| Formula | Space group | Case | Method | Calculated bandgap energy [eV] | experiment |
|---|---|---|---|---|---|
| La4ZrSi2O12 | R-3 | -2.4% biaxial strain in the (0001) plane | DFT (PBEsol) | 3.78 | - |
| Li2HfWO6 | R3 | -4.5% uniaxial strain along [0001] | PW91 | 3.08 | - |
| NaBiO2 | C2/c | +0.75% uniaxial strain along [001] | HSE06@PBE | 1.94 | - |
| diopside (CaMgSi2O6) | C2/c | +2% biaxial strain in the (001) plane, other dimensions held | DFT (PBEsol) | 4.94 | - |
| NbMo3S6Se2 | P3m1 | - | PBE+D3(BJ) | 0.00 | - |
| ScBiAl2O6 | R3 | - | hybrid DFT (HSE06) | 4.20 | - |
| GeBiInTe4 | - | two-dimensional crystal, +2.4% uniaxial strain along a shortest lattice vector | DFT (PBEsol) | 0.00 | - |
| In2GaAlN4 | Pm | - | DFT (PBE) | 0.80 | - |
| Sc2O2Se | I4/mmm | - | hybrid DFT (HSE06) | 2.02 | - |
| ZrTi2O6 | C2 | - | hybrid DFT (HSE06) | 5.39 | - |
| InGa4AlP6 | R3 | +1% biaxial strain in the (0001) plane | HSE06@PBE | 1.92 | - |
| Pb5CdTe6 | C2/m | +1.5% uniaxial strain along [010] | HSEsol | 1.08 | - |
| PbSe | Cmcm | +1.2% uniaxial strain along [100] | rev-vdW-DF2 | 0.77 | unstrained PbSe (phase not stated): band gap = 0.26 eV (298 K, direct, at L, optical absorption) |
| HfNbGe4 | F222 | - | DFT (r2SCAN) | 0.00 | - |
| HfGeO4 | Cmmm | - | WC | 1.43 | - |
| InGaAlP3 | P3m1 | - | revPBE | 1.21 | - |